Calculated properties

compound  case  functional  remark  result
oxygen vacancy near the interface between amorphous Al₂O₃ and ZnO(11-20)  3.8 Å into the ZnO from interface 1, total charge 0, reaction: the O vacancy + H2 → 2 H on its cations  DFT (r2SCAN)  one path at one site in one model; not checked against measurements  energy of the initial state relative to the neutral site alone and H2 in the gas 1.76 eV; energy of the transition state relative to the neutral site alone and H2 in the gas 2.01 eV; energy of the final state relative to the neutral site alone and H2 in the gas 0.45 eV
defect-free Hf-O bonding site near the interface of an a-HfO₂ film on a-SiO₂ (model 2)  0.9 Å into the amorphous HfO2 from interface 1, total charge 0, reaction: among the atoms of Hf-O + H2, a step that breaks Hf-O and H-H and forms Hf-O, Hf-H, Hf-O and O-H  HISS  one path at one site in one model; may include a change elsewhere in the stack; not checked against measurements  energy of the initial state relative to the neutral site alone and H2 in the gas 1.22 eV